Computed values

We ran r2SCAN+rVV10 on K₄Mg₂OsTaO₆F₆ (P4/nmm) and found that its volumetric mass density is 5.30 g cm⁻³, its formation energy ΔEcp relative to the most competing phases is 12 meV per atom, its atomization energy per atom is 5.26 eV atom⁻¹ and its total density of states (TDOS) at EF is 0.00 per eV per atom.

When Cr₂Ge (I4/mcm) is calculated with r2SCAN, the volumetric mass density is 6.72 g cm⁻³, the formation energy ΔEcp relative to the most competing phases is 15 meV per atom, the atomization energy per atom is 3.61 eV atom⁻¹ and the total density of states (TDOS) at EF is 0.63 per eV per atom.

We ran r2SCAN on TcAg2Zn (P-3m1) and found that its volumetric mass density is 10.08 g cm⁻³, its formation energy ΔEcp relative to the most competing phases is 46 meV per atom, its atomization energy per atom is 3.38 eV atom⁻¹ and its total density of states (TDOS) at EF is 0.33 per eV per atom.

When Bi₂InO₂S₂Cl (I4mm) is calculated with r2SCAN+rVV10, the volumetric mass density is 7.17 g cm⁻³, the formation energy ΔEcp relative to the most competing phases is 67 meV per atom and the atomization energy per atom is 3.73 eV atom⁻¹.

We ran r2SCAN on BeCN2 (Pna21) and found that its volumetric mass density is 3.32 g cm⁻³ and its atomization energy per atom is 5.72 eV atom⁻¹.

We ran r2SCAN+U on BaCaLaF7 (P21/c) (no spin) and found that its volumetric mass density is 4.89 g cm⁻³.

We ran r2SCAN on CoMnS₂ (P3m1) and found that its volumetric mass density is 3.77 g cm⁻³ and its atomization energy per atom is 4.25 eV atom⁻¹.

We ran r2SCAN+rVV10 on ilmenite-type TiSnO3 (R-3) and found that its volumetric mass density is 4.69 g cm⁻³ and its atomization energy per atom is 5.97 eV atom⁻¹.

We ran r2SCAN on Hf₂MoMn₃ (P6₃/mmc) and found that its volumetric mass density is 10.62 g cm⁻³, its formation energy ΔEcp relative to the most competing phases is 30 meV per atom, its atomization energy per atom is 4.83 eV atom⁻¹ and its total density of states (TDOS) at EF is 0.92 per eV per atom.

We ran r2SCAN on Mn4Rh2PdPt (I4/mmm) and found that its volumetric mass density is 10.59 g cm⁻³, its atomization energy per atom is 4.73 eV atom⁻¹ and its total density of states (TDOS) at EF is 0.777 per eV per atom.

We ran r2SCAN+rVV10 on MoNi₃As₃ (P1) and found that its volumetric mass density is 8.48 g cm⁻³, its formation energy ΔEcp relative to the most competing phases is 62 meV per atom, its atomization energy per atom is 4.54 eV atom⁻¹ and its total density of states (TDOS) at EF is 0.44 per eV per atom.

When Mg₅Ni₂RuO₈ (I4/mmm) is calculated with r2SCAN, the volumetric mass density is 5.21 g cm⁻³ and the atomization energy per atom is 5.10 eV atom⁻¹.